{"formula": "double perovskite Ca2LuSbO6", "xc": "DFT (r2SCAN)", "atomic volume [Å³/atom]": 12.8}
{"formula": "Co2Te3O12", "sg": "Cmm2", "xc": "hybrid DFT (HSE06)", "computed band-gap energy [eV]": 1.70}